* Hg₂PbMgS₄ (space group Cm): GGA-PBEsol minimum optical phonon frequency ω_min at the Γ point (imaginary modes negative) 18.44 cm-1
* FrKBr2 (space group R-3m), on the lattice of FrKI2: r²SCAN minimum optical phonon frequency ω_min at the Γ point (imaginary modes negative) 33.29 cm-1
* AlIr₂Mn (space group Fm3̄m), in the MnCo₂Al lattice: HSE (remark: without LO-TO splitting) maximum zone-center phonon frequency (no LO-TO splitting) 327 cm-1
* YSbV₂O₈ (space group P2): LDA volume 13.8 Å³ per atom
* NaLaOTe (space group P4/nmm): r2SCAN+D3(BJ)-ATM effective mass of electrons 1.84 m_0
* ZnS (zinc monosulfide) (space group P6₃mc): HSE computed E_g^dir 3.406 eV; vs measured: ZnS (β, zincblende, F-43m): band gap = 3.84 eV
* Ti₂Mg₂SrO₇ (space group Imm2), uniaxially strained by -3% along [100]: r²SCAN computed E_g 2.76 eV
* AlPSSe₃ (space group P1): HSE computed E_g 2.51 eV
* SnPb₃S₄ (space group R3̄m), P = 6 GPa: LDA (remark: without LO-TO splitting) maximum zone-center phonon frequency (no LO-TO splitting) 259 cm-1
* V₂ZrC (space group Cmcm): GGA-PBEsol minimum optical phonon frequency ω_min at the Γ point (imaginary modes negative) 155.2 cm-1, electron-phonon mass enhancement parameter λ 0.332, electron mean free path (EMFP) at 300 K 4.492 nm
* Al₇InAs₅P₃ (space group R3m): r²SCAN minimum optical phonon frequency ω_min at the Γ point (imaginary modes negative) 34.75 cm-1
* K₂PoI₆ (space group I4/m): GGA-PBEsol effective mass of electrons 0.56 m_0
* Y₂Se₃ (diyttrium triselenide) (space group C2/m), under biaxial strain of +1.5% in the (001) plane: HSE computed E_g^dir 2.508 eV, E_strained − E_unstrained 3.537 meV per atom, avg. in-plane stress (+ = tension) 1.279 GPa
* W3SiGe5 (space group C2), +3.6% shear strain between [001] and [010]: r²SCAN mean nearest-neighbour distance 2.603 Å, minimum first-shell distance around Ge 2.594 Å, longest Ge bond length in the first coordination shell 2.801 Å
* PbGe2 (space group P-3m1), on the lattice of SnGe2: HSE electronic DOS in a window of about ±0.2 eV centered on the Fermi energy 0.065 states/eV per atom
* MnCdS₂ (space group Pmm2): GGA-PBEsol (remark: not the ground state; doubtful: the gap is so narrow that the bands may be crossed or inverted) computed E_g 0.02 eV; vs measured: Mn0.5Cd0.5S (alloy): optical gap = 2.24 eV (powder, direct-gap plot, (αhν)^2, diffuse reflectance Tauc plot)
* MgBe2ZnSe4 (space group P-42m): r²SCAN minimum optical phonon frequency ω_min at the Γ point (imaginary modes negative) 86.27 cm-1
* Zr3Ir6FeCo2 (space group C2/m): r²SCAN (remark: not the ground state; doubtful: it relaxed to a cell whose proportions differ from the given one's by over 8%) bulk modulus B 227 GPa
* SnMnNa₂I₆ (space group R3): GGA-PBEsol (remark: without LO-TO splitting) maximum zone-center phonon frequency (no LO-TO splitting) 146 cm-1
* CaAg4P2 (space group Cmmm), at 5 GPa: r²SCAN volume 17.5 Å³ per atom
* MgSb₂ (space group Immm): GGA-PBEsol (remark: without LO-TO splitting) maximum zone-center phonon frequency (no LO-TO splitting) 191 cm-1
* Li₂RbCs₃P₂ (space group Pm), ε = +3% along [100], all other strain components zero: HSEsol computed E_g^dir 1.442 eV
* Rh2IrAl3 (space group P4/mmm): r²SCAN phonon-limited in-plane resistivity ρ_ab at 300 K 4.939 μΩ-cm, phonon-limited resistivity along the c axis at 300 K 4.826 μΩ-cm, electron-phonon mass enhancement parameter λ 0.113, electron mean free path (EMFP) at 300 K 62.73 nm
* AlZnCu₄Zr₂ (space group P3̄m1): r²SCAN phonon-limited in-plane resistivity ρ_ab at 300 K 22.69 μΩ-cm, phonon-limited resistivity along the c axis at 300 K 71.32 μΩ-cm, electron-phonon mass enhancement parameter λ 0.215, electron mean free path (EMFP) at 300 K 8.006 nm